First-principles data

## migration of Ru atoms through the bulk rhodium lattice
RPBE results
remark: the same calculation in r2SCAN missed its lab check; not relaxed in its magnetic state
energy of the pair of substitutional Ru and a vacancy on Rh sites above the most stable state of Ru there: 1.68 eV